Task: estimate the r2SCAN+rVV10 result for ScBaP (space group P4/nmm, no. 129).
Answer: density of states N(E) averaged over approximately E$_F$ ± 0.4 eV 0.856 states/eV per atom

Q: What does SG4 give for Cu$_3$MoTe$_4$ (space group P-43m, no. 215)?
A: The density of states N(E) averaged over approximately E$_F$ ± 0.4 eV is 0.636 states/eV per atom.

Task: estimate the r2SCAN+SOC result for AlZn$_2$Te$_4$ (space group P-42m, no. 111).
Answer: density of states N(E) averaged over approximately E$_F$ ± 0.4 eV 0.481 states/eV per atom

Q: What does HSE06 give for Re substituting for Pt in Pt3In2 (space group P63/mmc) (1 in 24)?
A: The density of states N(E) averaged over approximately E$_F$ ± 0.4 eV is 0.223 states/eV per atom.

Task: estimate the HSE06 result for a Cu-for-Pd substitution in Ga$_2$Pd$_2$MgCa (space group P-3m1, no. 164) (1 of 12 replaced).
Answer: density of states N(E) averaged over approximately E$_F$ ± 0.4 eV 0.348 states/eV per atom

Q: What does r2SCAN give for a neutral Au-on-Mg antisite in Mg3AuN (space group Pm-3m) (40-atom cell)?
A: The density of states N(E) averaged over approximately E$_F$ ± 0.4 eV is 0.301 states/eV per atom.

Task: estimate the r2SCAN result for La2Rh3ZnP4 (space group P-4m2).
Answer: density of states N(E) averaged over approximately E$_F$ ± 0.4 eV 0.358 states/eV per atom

Q: What does r2SCAN give for a neutral Ge monovacancy (5-fold site) in AlPt$_4$Sr$_2$Ge$_3$ (space group P-4m2, no. 115) (30-atom host supercell)?
A: The density of states N(E) averaged over approximately E$_F$ ± 0.4 eV is 0.469 states/eV per atom.

Q: What does GAM give for a Na-for-Mo substitution in MoTaN (space group P4/nmm, no. 129) (1 of 8 replaced)?
A: The density of states N(E) averaged over approximately E$_F$ ± 0.4 eV is 0.351 states/eV per atom.

Q: What does r2SCAN give for Pt$_5$RhTa$_6$ (space group Immm, no. 71)?
A: The density of states N(E) averaged over approximately E$_F$ ± 0.4 eV is 0.545 states/eV per atom.

Task: estimate the r2SCAN result for ordered Hf$_{0.5}$Zr$_{0.5}$Al$_2$ (space group F-43m, no. 216).
Answer: density of states N(E) averaged over approximately E$_F$ ± 0.4 eV 0.329 states/eV per atom

Q: What does HSE06 give for a neutral Ga monovacancy (9-fold site) in Ga$_6$NiCa (space group P4/mmm, no. 123) (32-atom host supercell)?
A: The density of states N(E) averaged over approximately E$_F$ ± 0.4 eV is 0.246 states/eV per atom.